[LDA against the same mixture] ordered Sr0.5Ca0.5F2 [P4/mmm, tetragonal], compare: mixture: energy in LDA above the mixture of its competing phases = 16 meV per atom
[r2SCAN+rVV10] SnTl4Se3S [P-1, triclinic]: magnetic moment = 0.00 μB per atom
[r2SCAN+U, at the ground state's structure] matlockite-type BaBrF [P4/nmm]: estimated depth of Eu²⁺'s 5d level below the conduction band = 0.17 eV
[PBE] AlLi5Si [R3m, rhombohedral]: magnetic moment = 0.00 μB per atom
[r2SCAN+rVV10] Co2CrO6 [P-31m] (remark: the magnetic order is undecided): largest atomic moment = 1.55 μB, magnetisation = 0.00 T, size of the spin polarisation at Fermi level = 100 %, lead of parallel spins over the best other order = 3 meV per magnetic atom
[PBE] Fe4O3Br6 [R3m, rhombohedral]: magnetic moment = 0.77 μB per atom
[r²SCAN] CdSeO3 [Pnma, orthorhombic]: density = 5.83 g/cm³, energy above competing phases = -57 meV/atom, cohesive energy = 3.54 eV/atom
[PBE] Dy2O2Te [I4/mmm, tetragonal] (remark: 4f moments left out): magnetic moment = 0.00 μB per atom